transition-state theory on PBEsol with r2SCAN+rVV10's prefactor gives a single Ru adatom on the Cu(111) surface whose outermost layer is one-quarter Al (remark: not checked against measurements; functionals disagree on its spin; the added element's arrangement is assumed) a rate constant k_hop(25 °C) per path, easiest direction of 6e+09 s⁻¹, a rate constant k_hop(100 °C) per path, easiest direction of 1.9e+10 s⁻¹ and a rate constant k_hop(250 °C) per path, easiest direction of 7.3e+10 s⁻¹.